Calculations on Zn7S3Te4 (Imm2) with MACE-MPA-0 (machine-learned potential) (remark: without LO-TO splitting) yield a top zone-centre optical mode of 284 cm^-1.
Calculations on Ni2AuGa (P4/mmm) (+2.4% (001) biaxial strain) with HSE12s (remark: without LO-TO splitting) yield a top zone-centre optical mode of 236 cm^-1.